According to B3LYP-D4/C-PCM, the third oxidation transition state of the In-N bond in the InN model cluster InCl2(H2O)-NH2 with aqueous Br2 (3 further explicit waters, etchant at 1 mol/L, multistep oxidation; at this point: In-Br forms) has an interatomic distance r(In-N) for the bond to the departing group of 2.314 angstrom, an absolute value of the imaginary frequency of 32 cm^-1, an interatomic distance r(In-Br) for the developing bond of 3.719 angstrom and a ∠(incoming group···central atom–leaving group) of 63 degrees.